Simulation summary

BaSr4Ca in P4/mmm, (110) surface, 13.3 Å film by BEEF-vdW (remark: doubtful: it includes the strain energy of another functional's geometry) => surface energy 0.39 J/m2
Nb3B4 in Immm, (100) surface, slab thickness = 7.8 Å by r2SCAN+SOC (remark: doubtful: it includes the strain energy of another functional's geometry) => surface energy 3.26 J/m2
Pd3In in Pm-3m, (311) surface, slab thickness = 6.0 Å by GGA-PBEsol => surface energy 1.64 J/m2
EuFCl in P4/nmm, (100) surface, slab thickness = 8.0 Å by GGA-PBEsol => surface energy 0.50 J/m2
AuBiAs in P2_13, (001) surface, slab thickness = 6.6 Å by r2SCAN+rVV10 => surface energy 0.63 J/m2
Ca3Pd in Pnma, (100) surface, 7.7 Å film by r²SCAN => surface energy 0.64 J/m2
MnNi5 in Cmmm, (010) surface, 10.5 Å film by MEAM (force field) => surface energy 1.91 J/m2
ordered In0.2Ga0.2Al0.6Sb in Imm2, (010) surface, slab thickness = 6.6 Å by PET-OMat-S (machine-learned potential) => surface energy 0.49 J/m2
MnCu3Al6 in P3m1, (11-20) surface, slab thickness = 6.1 Å by r²SCAN => surface energy 1.30 J/m2
Pt5Al in P-62m, (10-10) surface, slab thickness = 8.3 Å by WC (remark: doubtful: it includes the strain energy of another functional's geometry) => surface energy 2.40 J/m2
LaY2Sc2 in P4/mbm, (101) surface, slab thickness = 11.5 Å by PET-OMat-S (machine-learned potential) => surface energy 0.93 J/m2
Ir3RhCo4 in R3m, (11-20) surface, slab thickness = 6.6 Å by PET-OMat-S (machine-learned potential) => surface energy 2.40 J/m2
La5As4Bi in R-3m, (11-20) surface, slab thickness = 6.5 Å by r²SCAN => surface energy 1.20 J/m2
Nb2C in Pnma, (010) surface, 9.2 Å film by PET-OMAD-S (machine-learned potential) => surface energy 3.10 J/m2
CuPSe in Pnma, (001) surface, slab thickness = 5.4 Å by HISS (remark: doubtful: it includes the strain energy of another functional's geometry) => surface energy 1.07 J/m2
delafossite CuGaO2 in R-3m, (10-10) surface, slab thickness = 6.0 Å by r²SCAN => surface energy 1.83 J/m2